When Sn3Hf2S6Se4 [No. 156] (at 3 GPa) is calculated with r2SCAN+rVV10, the direction-averaged hole mass mh (harmonic mean) is 0.340 m₀.